A neutral H interstitial (H_{i}) in ordered In0.25Al0.75P (Cm, #8) (48 atoms per supercell) was studied in hybrid DFT (HSE06), where its computed widest gap near the Fermi level equals 2.189 eV and its computed gap between filled and empty levels equals 0.000 eV.

In experiments on undoped SnS2 (hexagonal, P-3m1), the band gap is 2.3 eV. A neutral H interstitial (H_{i}) in 2H-tin disulfide (P-3m1, #164) (27 atoms per supercell) was studied in r2SCAN+rVV10, where its computed widest gap near the Fermi level equals 1.565 eV and its computed gap between filled and empty levels equals 0.000 eV.